First-principles data

* pristine Ru(0001), reaction Cu(dmap)2 → Cu(dmap)* + dmap* (Cu(dmap)2 = bis(1-dimethylamino-2-propoxo)copper), at a gas pressure of 10 Pa, in a 1.57 nm² simulation cell: transition-state theory on rev-vdW-DF2//r2SCAN+rVV10 (remark: this method missed its lab check on sticking probabilities; a higher saddle may lie on the way; the adsorbed molecule has a nearly broken bond; with estimated vibrations) lg(k/s⁻¹) for the reaction starting from the adsorbed state, 250 °C 1.8
* m-HfO₂(1̄11) with surface hydroxyls present as bridging OH (2.3 nm⁻²) and terminal OH (2.3 nm⁻²), reaction O-H* + HfCl4 → O-HfCl3* + HCl at a full inhibitor layer of butanethiol (bound by BuSH + OH* → C4H9S* + H2O; 3.8 per nm²), less one molecule per cell,, at a gas pressure of 10 Pa, in a 1.31 nm² simulation cell: transition-state theory on optB88-vdW//r2SCAN+rVV10 (remark: not checked against measurements; from a constrained structure, not a true saddle; with estimated vibrations) log10 of net reaction events per site per second at 150 °C, disregarding competing reactions 4.1, log10 of net reaction events per site per second at 250 °C, disregarding competing reactions 4.1, log10 of net reaction events per site per second at 350 °C, disregarding competing reactions 4.1
* pristine Cu(100), reaction [C4H9S]* + HfCl4 → Cl* + [C4H9S]HfCl3 at a full inhibitor layer of butanethiol (bound by BuSH → C4H9S* + ½ H2; 5.9 per nm²), at a gas pressure of 10 Pa, in a 1.01 nm² simulation cell: transition-state theory on r2SCAN+rVV10 (remark: not checked against measurements; a higher saddle may lie on the way; from a constrained structure, not a true saddle; the true top may be higher; with estimated vibrations) log10 of net reaction events per site per second at 150 °C, disregarding competing reactions -21.2, log10 of net reaction events per site per second at 250 °C, disregarding competing reactions -17.1, log10 of net reaction events per site per second at 350 °C, disregarding competing reactions -14.3
* pristine Pt(111), reaction Ru(tmm)(CO)3 → C7H5O3Ru* + H* (by C-H scission; Ru(tmm)(CO)3 = tricarbonyl(trimethylenemethane)ruthenium) at a full inhibitor layer of 3-hexyne (bound by hexyne → C6H9* + ½ H2; 3.0 per nm²), less one molecule per cell,, 1.67 nm² of surface per supercell: r2SCAN+rVV10 QTAIM charge of the reacting C atom at the transition state -0.23 e, QTAIM charge of the reacting H atom at the transition state 0.04 e
* clean TiN(100), reaction [C6H6N]* + GaMe3 → Me* + [C6H6N]GaMe2 (GaMe3 = trimethylgallium) at a full inhibitor layer of aniline (bound by aniline → C6H6N* + ½ H2; 4.5 per nm²), less one molecule per cell,, at a gas pressure of 10 Pa, in a 1.78 nm² simulation cell: transition-state theory on rev-vdW-DF2//r2SCAN+rVV10 (remark: not checked against measurements; with estimated vibrations) Arrhenius E_a of the reaction from the adsorbed state at 250 °C 0.93 eV, lg(k/s⁻¹) for the reaction starting from the adsorbed state, 250 °C 1.6, log k_b (base 10, backward reaction, s⁻¹) at 250 °C 12.3, E_a,des of the gaseous product at 250 °C (Arrhenius) 1.07 eV, log10(k_des/s⁻¹) of the gaseous product at 250 °C 9.5, log10 of the reactive sticking coefficient at 250 °C -11.9
* Cu2O(100) with 5.6 bridging OH per nm² (a model of copper's native oxide), carrying the product of O-H* + Ru(EtCp)(dmpd) → O-Ru(EtCp)* + Hdmpd, reaction Ru(EtCp)* + H2 → RuH* + EtCpH, 1.43 nm² of surface per supercell: rev-vdW-DF2//r2SCAN+rVV10 (remark: not checked against measurements; the precursor's own reaction is doubtful) ΔE_r for forming the adsorbed products from the non-interacting reactants 0.03 eV, overall reaction energy, separated reactants to separated products 2.68 eV, desorption energy of the gaseous by-product 2.65 eV
* bare W(110), reaction Ru(EtCp)2 → C14H17Ru* + H* (by C-H scission; Ru(EtCp)2 = bis(ethylcyclopentadienyl)ruthenium) at a full inhibitor layer of aniline (bound by aniline → C6H6N* + ½ H2; 2.7 per nm²), less one molecule per cell,, 1.48 nm² cell: r2SCAN+rVV10 (remark: a spectator ligand has slipped on or left its metal; an unconfirmed saddle) d(C–H) of the reacting pair at the TS 1.66 Å, d(H–W) of the reacting pair at the TS 1.79 Å, d(C–W) of the reacting pair at the TS 2.17 Å
* rutile SnO₂(110) terminated by 4.7 terminal and 4.7 bridging OH groups per nm², MoO2Cl2 adsorbed on a full inhibitor layer of (dimethylamino)trimethylsilane (bound by SiMe3(NMe2) + H* → SiC3H9* + C2H7N; 2.3 per nm²), less one molecule per cell,, 1.29 nm² of surface per supercell: HSE06-D3(BJ)//r2SCAN+rVV10 (remark: not checked against measurements; sensitive to the slab's thickness) molecular adsorption energy (negative if bound) -1.13 eV
* disordered RuO₂/Ru(0001) with 3.8 OH nm⁻², a stand-in for ruthenium's native oxide, reaction O-H* + Ru(EtCp)2 → O-Ru(EtCp)* + EtCpH (Ru(EtCp)2 = bis(ethylcyclopentadienyl)ruthenium) at a full inhibitor layer of acetylacetone (enol) (bound by Hacac + OH* → C5H7O2* + H2O; 2.5 per nm²), less one molecule per cell,, at a gas pressure of 10 Pa, in a 1.57 nm² simulation cell: transition-state theory on r2SCAN+rVV10 (remark: not checked against measurements; from a constrained structure, not a true saddle; one patch of a glass that a learned potential made; with estimated vibrations) Arrhenius E_a of the reaction from the adsorbed state at 250 °C 2.30 eV, log10 of the frequency factor for reaction of the adsorbed molecule in s⁻¹ at 250 °C 12.6, lg(k/s⁻¹) for the reaction starting from the adsorbed state, 250 °C -9.6, log k_b (base 10, backward reaction, s⁻¹) at 250 °C 6.8, log10 of the reactive sticking coefficient at 250 °C -16.5
* a-Al₂O₃ (7.2 OH/nm²), reaction O-H* + MoCl5 → O-MoCl4* + HCl at a full inhibitor layer of FC6H4NH2 (bound by FC6H4NH2 + OH* → C6H5NF* + H2O; 3.6 per nm²), less one molecule per cell,, at a gas pressure of 10 Pa, in a 1.11 nm² simulation cell: transition-state theory on HSE06-D3(BJ)//r2SCAN+rVV10 (remark: not checked against measurements; one patch of a glass that a learned potential made; other bonds change too; the slab has a lower form; with estimated vibrations) log10 of net reaction events per site per second at 250 °C, disregarding competing reactions 1.9, log10 of net reaction events per site per second at 400 °C, disregarding competing reactions 2.1, log10 of net reaction events per site per second at 550 °C, disregarding competing reactions 1.6
* amorphous SiO2 with 4.1 OH per nm², reaction C4H11O2Si* + H2 → C4H12O2Si + H* at a full inhibitor layer of butyltrihydroxysilane (bound by Si(nBu)(OH)3 + H* → SiC4H11O2* + H2O; 2.8 per nm²), 1.45 nm² cell, gas at 10 Pa: transition-state theory on r2SCAN+rVV10 (remark: this method missed its lab check on layers' densities and losses; one patch of a glass that a learned potential made; the slab has a lower form) Arrhenius E_a of the reaction from the adsorbed state at 250 °C 2.61 eV, log10 of the frequency factor for reaction of the adsorbed molecule in s⁻¹ at 250 °C 10.3, lg(k/s⁻¹) for the reaction starting from the adsorbed state, 250 °C -14.8, log k_b (base 10, backward reaction, s⁻¹) at 250 °C -3.3, E_a,des of the gaseous product at 250 °C (Arrhenius) 1.26 eV, log10(A_des / s⁻¹) for the gaseous product at 250 °C 19.5
* clean distorted cubic-phase TaN(100), reaction MoCl5 → MoCl4* + Cl* at a full inhibitor layer of butylphosphonic acid (bound by BuPO3H2 → PC4H10O3* + ½ H2; 5.2 per nm²), at a gas pressure of 10 Pa, in a 1.54 nm² simulation cell: transition-state theory on optB88-vdW//r2SCAN+rVV10 (remark: not checked against measurements; a structure isn't fully relaxed; each molecule is taken to wait as the bound ion; from a constrained structure, not a true saddle; its electronic state is in doubt; the adsorbed precursor is ionized, so this holds only at about one per cell; the ideal slab's distortion is peculiar to this cell; with estimated vibrations) lg(k/s⁻¹) for the reaction starting from the adsorbed state, 400 °C -32.5
* Si(100)-(2×1), with one H on each dimer atom, carrying the product of Mo(PhEt)2 → Mo(PhEt)* + PhEt (with further changes of bonds), reaction MoH2(PhEt)* + H2 → MoH2(H2)* + PhEt, 1.18 nm² of surface per supercell: optB88-vdW//r2SCAN+rVV10 (remark: not checked against measurements; a lower path may exist; the precursor's own reaction is doubtful; the products lie above the transition state) barrier height measured from the adsorbed state 1.76 eV, ΔE_TS (vs. separated reactants) 1.67 eV
* hydroxylated monoclinic ZrO2(-111), with 4.5 bridging OH per nm², reaction O-H* + Ru(C6H6)(chd) → O-Ru(C6H6)(chd·H)* (Ru(C6H6)(chd) = (benzene)(1,3-cyclohexadiene)ruthenium), 1.33 nm² cell: rev-vdW-DF2//r2SCAN+rVV10 (remark: r2SCAN+rVV10 missed its lab check on barriers; a lower path may exist; the saddle may be that of another motion) barrier height measured from the adsorbed state 1.14 eV, ΔE_TS (vs. separated reactants) 0.36 eV
* bare Mo(110), inhibitor layer of hexanethiol (bound by HexSH → C6H13S* + ½ H2), 1.54 nm² cell: RPBE//r2SCAN+rVV10 (remark: r2SCAN+rVV10 missed its lab check on layers' densities and losses) areal density at saturation (limit: no sites left, or further molecules bound more than 2.0 eV less strongly than the first) 5.9 molecules per nm²
* amorphous Ta2O5 with 4.7 OH per nm², carrying the product of O-H* + Mo(C6H6)2 → O-Mo(C6H6)(C6H6·H)*, H2 adsorbed, 1.27 nm² cell, gas at 10 Pa: transition-state theory on rev-vdW-DF2//r2SCAN+rVV10 (remark: not checked against measurements; one patch of a glass that a learned potential made; the slab has a lower form) log10 of the equilibrium fractional coverage by the intact molecule at 250 °C, ignoring reactions -7.5
* bare TiC(100), reaction [C4H9S]* + Ru(tmm)(CO)3 → [C4H9S]Ru(tmm)(CO)2* + CO (Ru(tmm)(CO)3 = tricarbonyl(trimethylenemethane)ruthenium) at a full inhibitor layer of butanethiol (bound by BuSH → C4H9S* + H*; 2.5 per nm²), less one molecule per cell,, 1.21 nm² cell, gas at 10 Pa: transition-state theory on r2SCAN+rVV10 (remark: not checked against measurements; with estimated vibrations) log10 of net reaction events per site per second at 150 °C, disregarding competing reactions -10.4, log10 of net reaction events per site per second at 250 °C, disregarding competing reactions -6.1, log10 of net reaction events per site per second at 350 °C, disregarding competing reactions -5.2
* hydroxyl-covered hexagonal La₂O₃(0001) (OH coverage 10.0 nm⁻²), reaction MoO2Cl2 → MoO2Cl* + Cl* at a full inhibitor layer of aniline (bound by aniline + OH* → C6H6N* + H2O; 3.3 per nm²), less one molecule per cell,, 1.20 nm² of surface per supercell: r2SCAN+rVV10 (remark: not checked against measurements; from a constrained structure, not a true saddle; the slab has a lower form; the surface has many forms, and lower ones may exist) ΔE_TS (vs. separated reactants) -1.34 eV, barrier height measured from the adsorbed state 0.31 eV, transition-state energy difference between the inhibited and uninhibited surfaces (inhibited − uninhibited, each at its best site) 1.71 eV